Calculated properties

Task: estimate the GGA-PBEsol result for a Cu_Si center in hexagonal TaSi2 [P6222] (remark: not checked against measurements).
Answer: formation energy relative to the most stable Cu site in the extreme Ta-rich limit, where a native defect has zero formation energy 0.00 eV, formation energy relative to the most stable Cu site in the extreme Si-rich limit, where a native defect has zero formation energy 1.87 eV and formation energy above that of the most favorable Cu site, for chemical potentials at the middle of their allowed range 0.00 eV

Q: What does LAK on r²SCAN geometries give for a Ga atom (bonded to 4 O; 3.84 Å from the defect) at an O vacancy (charge 0; the missing O was bonded to 2 Ga and 2 Zn; nearest metals Ga at 1.6 Å, Ga at 1.7 Å, Zn at 2.6 Å, Zn at 2.8 Å and Zn at 3.3 Å) in amorphous Ga-Zn-O with Ga:Zn = 1:2 (remark: such values missed their lab check; a learned potential made the glass; includes a lasting rearrangement of the glass)?
A: The ⁷¹Ga quadrupole coupling constant (C_Q) is -7.3 MHz.

Q: What does ωB97M-V/SMD//B3LYP-D4 give for aqueous [Al(OH)3-OSi(OH)3]⁻ (pre-attack state, target bond denoted by the dash) (remark: continuum solvation is poor at so high a charge)?
A: The Al–O(leaving group) Wiberg bond index is 0.53, the intrinsic atomic orbital partial charge on the central aluminum atom is 1.51 e, the q_IAO(leaving O) is -1.09 e, the orbital energy of the HOMO is -10.406 eV and the LUMO energy (may be a diffuse state) is 0.567 eV.

Q: What does HSE06 on r²SCAN+rVV10 geometries give for rs-GaN with 50 cation% In (0 GPa, Ga24In24N48 quasirandom supercell, single configuration) (remark: this method missed its lab check)?
A: The calculated electronic band gap (counting any defect levels) is 1.6 eV.

Q: What does HSE06 on r²SCAN+rVV10 geometries give for Dy-substituted Pbca Hf0.5Zr0.5O2 (antipolar orthorhombic), Dy/(all cations) = 12.5%, compensating O vacancy site fraction = 3.12% (0 GPa, Hf14Zr14Dy4O62 quasirandom supercell, single configuration) (remark: not checked against measurements)?
A: The energy referenced to the polar Pca21 structure is 1.2 meV per formula unit.

Task: estimate the binary-encounter-Bethe (BEB) theory on Hartree-Fock orbitals with an ωB97M-V threshold result for gaseous (SiF3)2O (name: hexafluorodisiloxane) (remark: not checked against measurements).
Answer: total electron ionization cross section at 15 eV 0.0198 Å², total electron ionization cross section at 20 eV 0.432 Å², total electron ionization cross section at 30 eV 3.46 Å², total electron ionization cross section at 50 eV 7.27 Å², total electron ionization cross section at 70 eV 9.07 Å² and total electron ionization cross section at 100 eV 10.0 Å²

Q: What does HISS give for Cl_i defect in amorphous In-Ga oxide, cation ratio In:Ga = 1:2 (at a site where it relaxes in charge state -1 to a chloride ion with one Cl–Ga bond of 2.45 Å and two Cl–In bonds of 2.50 and 2.67 Å, Fermi level at the CBM, relative to ½Cl2) (remark: a learned potential made the glass; not checked against measurements; one site in one model; includes a lasting rearrangement of the glass)?
A: The charged-state formation energy (q = -1) is -0.96 eV.

Task: estimate the HSE06 on r²SCAN+rVV10 geometries result for polar orthorhombic (Pca21) ZrO2 with Lu on 6.25% of the cation sites and compensating vacancies on 1.56% of the O sites ((001)-oriented film at -2% biaxial strain, single Zr30Lu2O63 special quasirandom structure) (remark: not checked against measurements).
Answer: calculated electronic band gap (counting any defect levels) 4.8 eV